Simulation summary

PbSnTe2 (R3m) (+1.2% uniaxial strain along [1-100]) was studied in r²SCAN+rVV10, where its volume per atom equals 34.3 Å3/atom.

ZrSc2Pt3Pd3In3 (Imm2) (-2% biaxial strain in the (100) plane) was studied in PET-MAD-S 1.6 (machine-learned potential), where its lowest zone-center optical phonon frequency (negative if imaginary) equals -50.45 cm⁻¹.

Li3Te2 (P-3m1) was studied in PET-OMAD-S (machine-learned potential) (remark: without LO-TO splitting), where its highest Γ-point phonon frequency equals 325 cm⁻¹.

Pb2Cd2S3Te (Cm) was studied in r2SCAN meta-GGA (remark: doubtful: this method may have relaxed the cell to another structure than the given one), where its lowest zone-center optical phonon frequency (negative if imaginary) equals 32.58 cm⁻¹.